Computed values

r²SCAN gives Co4Ge7Si (C2, monoclinic) an average DOS within approximately ±0.4 eV of the Fermi level of 0.381 states/eV per atom. GGA-PBEsol gives TiNbCN (Cm, monoclinic) an average DOS within approximately ±0.4 eV of the Fermi level of 0.341 states/eV per atom. GFN1-xTB (tight binding) predicts that NbW3S8 (Cm, monoclinic) (uniaxial strain ∥ [010]: -3%, transverse dimensions constant) has an average DOS within approximately ±0.4 eV of the Fermi level of 0.524 states/eV per atom, a strain energy of 8.810 meV atom⁻¹ and a σ (uniaxial, tension positive) of -6.021 GPa. vdW-DF-cx predicts that LaIr3 (R-3m) has an average DOS within approximately ±0.4 eV of the Fermi level of 0.893 states/eV per atom. AM05 gives Zr12MnCoTe4 (P-62m, hexagonal) (+3% biaxial strain parallel to (0001)) an average DOS within approximately ±0.4 eV of the Fermi level of 0.768 states/eV per atom. WC gives VNbC2 (Fd-3m, cubic) an average DOS within approximately ±0.4 eV of the Fermi level of 0.451 states/eV per atom. r²SCAN gives Zr10SiAsSb6 (P-31m, trigonal) an average DOS within approximately ±0.4 eV of the Fermi level of 0.483 states/eV per atom. GGA-PBEsol predicts that HfZr3Se8 (C2/m) (+5.4% shear strain between [100] and [010]) has an average DOS within approximately ±0.4 eV of the Fermi level of 0.335 states/eV per atom, a strain energy of 14.80 meV atom⁻¹ and a shear component of the stress tensor of 3.814 GPa. BLYP predicts that HfTi6C7 (R-3m, rhombohedral) (at a pressure of 12 GPa) has an average DOS within approximately ±0.4 eV of the Fermi level of 0.155 states/eV per atom. PBEsol+SOC gives Ta6WC7 (C2/m) an average DOS within approximately ±0.4 eV of the Fermi level of 0.351 states/eV per atom. GGA-PBEsol predicts that Zr3Ti4N7 (Immm, orthorhombic) has an average DOS within approximately ±0.4 eV of the Fermi level of 0.387 states/eV per atom. LDA predicts that spinel nickel cobalt sulphide has an average DOS within approximately ±0.4 eV of the Fermi level of 0.517 states/eV per atom. r²SCAN gives Ti5Ge3 (P63/mcm) (-2% uniaxial strain along [1-100]) an average DOS within approximately ±0.4 eV of the Fermi level of 0.647 states/eV per atom. WC predicts that Hf3NbO8 (Amm2, orthorhombic) (remark: doubtful: the average over energy may be far from the value at the Fermi level itself, and can even change the other way) has an average DOS within approximately ±0.4 eV of the Fermi level of 0.311 states/eV per atom. r²SCAN gives Nb3WO8 (C2/m, monoclinic) (under biaxial strain of -2.25% in the (001) plane, other dimensions fixed) an average DOS within approximately ±0.4 eV of the Fermi level of 0.397 states/eV per atom, a strain energy of 20.75 meV atom⁻¹ and an average in-plane normal stress (+ tensile, − compressive) of -12.43 GPa. GGA-PBEsol predicts that Hf3VO8 (C2/m) (+3% uniaxial strain along [010]) (remark: doubtful) has an average DOS within approximately ±0.4 eV of the Fermi level of 0.256 states/eV per atom and a DOS spin polarization near EF of 98.45 %. GGA-PBEsol predicts that CoMnV2O7 (C2, monoclinic) has an average DOS within approximately ±0.4 eV of the Fermi level of 0.496 states/eV per atom, a DOS spin polarization near EF of -47.04 % and a maximum spin magnetic moment on a single atom of 3.604 μB. revPBE gives Fe4Ta2O9 (P-3c1, trigonal) an average DOS within approximately ±0.4 eV of the Fermi level of 0.522 states/eV per atom, a DOS spin polarization near EF of -99.99 % and a maximum spin magnetic moment on a single atom of 3.609 μB. GGA-PBE gives Pb2CaTa3O9 (P4/mmm, tetragonal) an average DOS within approximately ±0.4 eV of the Fermi level of 0.352 states/eV per atom. r²SCAN predicts that LiY2Zn8In (Pmmm, orthorhombic) has an average DOS within approximately ±0.4 eV of the Fermi level of 0.441 states/eV per atom. GGA-PBE predicts that TiW2NbO8 (P2/m, monoclinic) (under biaxial strain of +3% in the (010) plane, other dimensions fixed) has an average DOS within approximately ±0.4 eV of the Fermi level of 0.489 states/eV per atom. GGA-PBE gives Hf4Co7Ge6 (Im-3m) (-1.2% biaxial strain in the (110) plane) (remark: doubtful: the average over energy may be far from the value at the Fermi level itself, and can even change the other way) an average DOS within approximately ±0.4 eV of the Fermi level of 0.435 states/eV per atom. rev-vdW-DF2 gives SnPb2Sb2Te6 (R3m, rhombohedral) an average DOS within approximately ±0.4 eV of the Fermi level of 0.238 states/eV per atom. LAK predicts that NiAs-type iron monotelluride (starting from the orthorhombic Pnma phase) has an average DOS within approximately ±0.4 eV of the Fermi level of 0.781 states/eV per atom, a DOS spin polarization near EF of -40.27 % and a maximum spin magnetic moment on a single atom of 2.421 μB. In experiments on FeTe (P4/nmm), the ordered moment is 2 μB (for Fe).